Compound, Symmetry, Method, Remark, Mixing energy relative to WMoRhCo5 and WMoRuCo5 in the Amm2 structure [meV per atom]
W2Mo2RuRhCo10, "Imm2, No. 44", vdW-DF2, doubtful: it includes the strain energy of another functional's geometry, 0.574